rev-vdW-DF2 gives SiH3SiH2SiH2 adsorbed on Si/Ti-terminated Ti5Si3(0001) (remark: the program warned about an electronic state; an adsorbate has partly split; some starts fell apart, so it may be short-lived) a shortest Si-Ti distance (adsorbate Si, surface Ti) of 2.54 Å, a minimum Si-Si bond length between adsorbate and surface of 2.66 Å, a shortest H-Ti distance (adsorbate H, surface Ti) of 1.86 Å, a d_max(Si-H) within the adsorbate of 1.64 Å and a longest intra-adsorbate Si-Si bond length of 2.71 Å.